First-principles data

1. crystalline MoZrC2–a-HfO2 interface, interfacial oxygen 7 nm⁻²: r²SCAN with HSE06 band edges (remark: a learned potential made the glass; doubtful) Schottky barrier to the valence band 3.658 eV
2. cubic ZrRh3(100)/orthorhombic SRO(010) stack: r²SCAN+rVV10 work of separation 4.25 J/m^2, d_min (film–substrate) 1.96 angstrom, Φ(ZrRh3) − Φ(SrRuO3) -0.22 eV
3. film of cubic TiRu(100) on tetragonal tin(IV) fluoride (001): r²SCAN+rVV10 with HSE06 band edges (remark: this method failed a lab check: a barrier's change between two metals on one substrate) Schottky barrier to the conduction band 0.01 eV, Schottky barrier to the valence band 5.53 eV
4. hexagonal Pm(0001)/palmierite-type strontium orthovanadate (0001) stack: r²SCAN+rVV10 d_min (film–substrate) 2.36 angstrom, interface dipole potential step ΔV 2.68 eV
5. F-43m BeTe(110) on P-4m2 AlGaAs2(112) [zincblende (110)], fit 4: r²SCAN+rVV10 with HSE06 band edges (remark: this method missed its lab check) valence band offset of BeTe with respect to AlGaAs2 -0.12 eV, conduction band offset of BeTe with respect to AlGaAs2 0.52 eV
6. P63/mmc Mo2GaC(0001) on Pnna GeAsSe(001): r²SCAN+rVV10 d_min (film–substrate) 2.48 angstrom, interface dipole potential step ΔV -0.11 eV
7. film of tetragonal copper dialuminide (110) on tetragonal calcium hydride iodide (001): r²SCAN+rVV10 with HSE06 band edges (remark: this method failed a lab check: a barrier's change between two metals on one substrate) Schottky barrier to the conduction band 1.02 eV, Schottky barrier to the valence band 2.90 eV
8. film of orthorhombic Ta3S2(010) on palmierite-type strontium orthovanadate (01-12): r²SCAN+rVV10 with HSE06 band edges (remark: this method failed a lab check: a barrier's change between two metals on one substrate) Schottky barrier to the conduction band 1.68 eV, Schottky barrier to the valence band 3.56 eV